Computed values

monoclinic HfO2 [P21/c], Ni on Hf's site, net spin 1 μB at charge +1 and 2 μB at charge 0 by HISS (remark: the same atoms are lower as another defect; the spin is unsure; the host also self-traps holes; such values missed their lab check) -> vertical photoionization energy for hole emission from charge state +1 2.12 eV